Cl substituting for one Co atom in the top layer of Co/Si-terminated CoSi2(110), Cl moves off-site on relaxation | RPBE on rescaled rev-vdW-DF2 geometries (remark: the same calculation in rev-vdW-DF2 missed its lab check on pure metals) | formation energy of substitutional Cl on the Co site, with μ_Cl from gas-phase HCl − ½ H2 and μ_Co from ferromagnetic bulk Co: 0.61 eV | impurity segregation energy, E(this site) − E(same site type 3.8 Å deep): -3.64 eV
second transition state in the aqueous cleavage of the Si-O bond of Si(OH)-O at a corner of the cube Si8O12, whose other corners bear H (a cluster model of SiO2) by H3PO4, 3 further explicit waters, etchant at 1 mol/L, associative path; at this point: Si-O breaks and 2 H transfers | ωB97M-V/SMD//B3LYP-D4 | Wiberg bond order (WBO) of the silicon–oxygen bond to the leaving group: 0.37 | IAO charge on the central Si atom: 1.88 e | leaving O atom charge (IAO): -0.91 e
CaF2(111), reaction Ca* + F* + Al(CH3)3(g) → Ca(CH3)* + AlF(CH3)2(g) at a top Ca atom (originally bonded to 7 F), 1.52 nm² cell | r2SCAN+rVV10 (remark: not checked against measurements) | reaction energy for uptake of the ligand: 1.04 eV
RuO on Ru(0001) | r2SCAN+rVV10//rev-vdW-DF2 (remark: the same calculation in rev-vdW-DF2 missed its lab check) | energy of formation from Ru(s), H2O(g) and H2(g): 1.30 eV
the gas-phase dissociation SnCl(NMe2)2⁺ → SnCl(NMe2) + NMe2⁺ | ωB97M-V//ωB97X-D3(BJ) (remark: not checked against measurements; a ground state's spin is unsure; the ion is taken intact, though it has a lower isomer) | dissociation energy D_0: 2.51 eV
wurtzite Al0.75Sc0.25N co-doped with Mg (2.08% of cation sites) and Si (2.08% of cation sites), σ = 0, single SQS configuration, Al34Sc12SiMgN48 | DFT-r2SCAN | c-axis longitudinal speed of sound under open-circuit conditions: 9.40 km s⁻¹
InP (indium phosphide) (F-43m), (110) cleavage through a layer of interstitial H, hydrogen at 8.11 atoms/nm² or 2 per planar primitive cell, neutral supercell, cleavage through a 2.09 Å gap between atomic planes exposing In and P on both sides, H on the relaxed post-cleave surface | DFT-r2SCAN (remark: may be a surface state) | vacuum-referenced binding energy of the highest occupied state of the H-bearing face: 5.25 eV
reaction PtF6(g) + 5/2 SiH4(g) → PtSi(s) + 3/2 SiF4(g) + 5 H2(g) | r2SCAN+rVV10//rev-vdW-DF2 (remark: this method missed its lab check, putting depositions too far uphill) | E_elec(products) − E_elec(reactants): -18.63 eV | reaction free energy at 200 °C with each gas at 1 bar: -20.15 eV | reaction free energy at 300 °C with each gas at 1 bar: -20.44 eV | reaction free energy at 400 °C with each gas at 1 bar: -20.75 eV
a free-standing (010) film of 6 cation layers cut from polar orthorhombic (Pca21) HfO2, polar axis c, with 1 H2O taken up on each face per 26 Å² cell | one-shot HSE06 on r2SCAN+rVV10 orbitals and geometries (remark: not checked against measurements; sensitive to the arrangement of H) | ionisation potential shift relative to the clean slab (measured from the bulk valence band maximum, averaged over the two faces): -0.89 eV
reaction Ni(tmeda)Cl2* → Ni(CH3N(CH3)CH2CHN(CH3)CH3)Cl2* + H* on Si-terminated NiSi2(111), tmeda: tetramethylethylenediamine | harmonic transition-state theory on optB88-vdW//rev-vdW-DF2 (remark: the same calculation in rev-vdW-DF2 missed its lab check on barriers; a much lower path may exist; it probably has a faster way to split) | lg(k_fwd/s⁻¹) at 200 °C: -13.8 | lg(k_fwd/s⁻¹) at 300 °C: -9.0 | lg(k_fwd/s⁻¹) at 400 °C: -5.6 | log10 of the site-normalized backward rate constant in s⁻¹ at unit coverages, 300 °C: -3.0 | log10 of the reactive sticking probability at 300 °C: -10.9
reaction Ga(O2CH)(g) + e⁻ → Ga⁺(g) + O2CH⁻(g) + e⁻ | r2SCAN-D4//ωB97X-D3(BJ) (remark: not checked against measurements) | thermochemical threshold at 0 K: 7.49 eV
low-density a-InGaZnO4 (ρ = 5.53 g/cm³), Zn atom (bonded to 4 O; to 5 O without the defect; 3.61 Å from the defect) at interstitial H (charge -1; as a hydroxyl; nearest metals Ga at 2.4 Å, In at 2.6 Å, In at 2.8 Å, Ga at 2.8 Å and In at 2.8 Å) | LAK on r2SCAN geometries (remark: such values missed their lab check; a learned potential made the glass; the structure isn't a minimum in HSE06; metals trap two of the electrons, and in HSE06 such forms are almost never as stable as charge +1; includes a lasting rearrangement of the glass) | ⁶⁷Zn quadrupole coupling constant (C_Q): 12.8 MHz